DFT results

Compound & Space group & Functional & Remark & Energy of formation [eV/atom] \\
\hline
trigonal Sc2BN3 & P-3m1, trigonal & PET-OMat-S (machine-learned potential) & - & -0.79 \\
tetragonal Mo2HfCN2 & I4/mmm, tetragonal & PET-OMat-S (machine-learned potential) & - & -0.49 \\
rhombohedral ordered Ga0.125Al0.875 & R-3m, rhombohedral & PBE+D3 & doubtful: it includes the strain energy of another functional's geometry & 0.01 \\
tetragonal Fe2CoNi & P4/mmm, tetragonal & DFT (PBEsol) & - & 0.01 \\